{"formula": "tetragonal CuPd2Sc", "sg": "I4/mmm", "xc": "r2SCAN+SOC", "DOS within ~0.2 eV of EF [states/eV per atom]": 0.302, "mean Fermi speed [10⁵ m/s]": 6.765}
{"formula": "hexagonal NPTi2", "sg": "P63/mmc", "xc": "MS2", "DOS within ~0.2 eV of EF [states/eV per atom]": 0.256}
{"formula": "orthorhombic Ge6PdPtSr2", "sg": "Amm2", "xc": "HSE", "DOS within ~0.2 eV of EF [states/eV per atom]": 0.309}
{"formula": "cubic OSn2V6", "sg": "Fm-3m", "xc": "HSE", "DOS within ~0.2 eV of EF [states/eV per atom]": 0.965}
{"formula": "NbAu3", "sg": "Pmmn", "xc": "r2SCAN-L", "DOS within ~0.2 eV of EF [states/eV per atom]": 0.368}
{"formula": "trigonal AlCTaTi", "sg": "P-3m1", "xc": "HSE", "DOS within ~0.2 eV of EF [states/eV per atom]": 0.204}
{"formula": "trigonal CNbRu", "sg": "P3m1", "xc": "optB88-vdW", "DOS within ~0.2 eV of EF [states/eV per atom]": 0.759, "mean Fermi speed [10⁵ m/s]": 3.818}
{"formula": "orthorhombic ordered Ta1.5Nb0.5WAg", "sg": "Pmm2", "case": "using the Ta3NbW2Ru2 cell parameters", "xc": "HSE", "DOS within ~0.2 eV of EF [states/eV per atom]": 0.684}
{"formula": "hexagonal ordered TiAgIn0.5Ga0.5", "sg": "P-6m2", "xc": "SCAN", "DOS within ~0.2 eV of EF [states/eV per atom]": 0.852}
{"formula": "rhombohedral C3Si5", "sg": "R3m", "case": "+2% strain along [0001], no Poisson relaxation", "xc": "DFT-LDA", "DOS within ~0.2 eV of EF [states/eV per atom]": 0.175}
{"formula": "orthorhombic AgO2Pd", "sg": "Pmmm", "case": "using the AgCuO2 cell parameters", "xc": "GGA-PBEsol", "DOS within ~0.2 eV of EF [states/eV per atom]": 0.386, "mean Fermi speed [10⁵ m/s]": 3.424}
{"formula": "cubic CuPt7", "sg": "Fm-3m", "xc": "OFR2", "remark": "doubtful", "DOS within ~0.2 eV of EF [states/eV per atom]": 1.279}
{"formula": "VPSe", "sg": "Immm", "xc": "GGA-PBEsol", "DOS within ~0.2 eV of EF [states/eV per atom]": 0.786, "spin polarization near EF [%]": 13.13, "shear modulus (VRH average) [GPa]": 93.91, "Hill Young's modulus EH [GPa]": 229.4, "largest single-site spin moment (m_max) [μB]": 0.280, "polycrystalline Poisson's ratio ν (Hill average)": 0.222}
{"formula": "tetragonal CrCu2Pd", "sg": "P4/mmm", "case": "using the CrPt2Pd cell parameters", "xc": "HSE", "DOS within ~0.2 eV of EF [states/eV per atom]": 0.285, "spin polarization near EF [%]": 31.27, "largest single-site spin moment (m_max) [μB]": 4.044}
{"formula": "tetragonal ordered Mg0.5Zn0.5Zr2", "sg": "P4/mmm", "xc": "DFT-LDA", "remark": "doubtful: it relaxed to a cell whose proportions differ from the given one's by over 8%", "DOS within ~0.2 eV of EF [states/eV per atom]": 0.928}
{"formula": "rhombohedral AlNb2W3", "sg": "R-3m", "xc": "vdW-DF3-opt2", "DOS within ~0.2 eV of EF [states/eV per atom]": 0.520}
{"formula": "tetragonal AuCu2Mg", "sg": "I-4m2", "xc": "r²SCAN", "DOS within ~0.2 eV of EF [states/eV per atom]": 0.287, "mean Fermi speed [10⁵ m/s]": 11.34, "orientationally averaged unscreened plasma frequency [eV]": 8.369, "in-plane Drude plasma frequency [eV]": 8.211, "intraband plasma energy for polarisation parallel to the c axis [eV]": 8.676, "orientation-averaged ρλ product [10⁻¹⁶ Ω m²]": 8.219}
{"formula": "hexagonal Ag4Al5Cu", "sg": "P-6m2", "xc": "optB86b-vdW", "DOS within ~0.2 eV of EF [states/eV per atom]": 0.246}
{"formula": "NiCo2Cd3", "sg": "P4/mmm", "xc": "PBEsol+SOC", "DOS within ~0.2 eV of EF [states/eV per atom]": 1.339, "largest single-site spin moment (m_max) [μB]": 1.023, "maximum on-site orbital magnetic moment (absolute value) [μB]": 0.087}
{"formula": "Ti2WAl5", "sg": "Pmm2", "xc": "HSE", "DOS within ~0.2 eV of EF [states/eV per atom]": 0.334, "shear modulus (VRH average) [GPa]": 77.29, "Hill Young's modulus EH [GPa]": 194.6, "polycrystalline Poisson's ratio ν (Hill average)": 0.259, "polycrystalline P-wave velocity [km/s]": 6.543, "aggregate shear-wave velocity VS [km/s]": 3.733}
{"formula": "tetragonal Al2PtYZn", "sg": "I4mm", "xc": "N12", "DOS within ~0.2 eV of EF [states/eV per atom]": 0.499}
{"formula": "TiSnTe4", "sg": "P3m1", "case": "on the lattice of ZrSnTe4", "xc": "vdW-DF3-opt1", "DOS within ~0.2 eV of EF [states/eV per atom]": 0.609}
{"formula": "tetragonal In3Ti", "sg": "I4/mmm", "xc": "r²SCAN", "DOS within ~0.2 eV of EF [states/eV per atom]": 0.486, "mean Fermi speed [10⁵ m/s]": 4.762}
{"formula": "tetragonal C5TaTi4", "sg": "I4/m", "xc": "HSE12s", "DOS within ~0.2 eV of EF [states/eV per atom]": 0.149}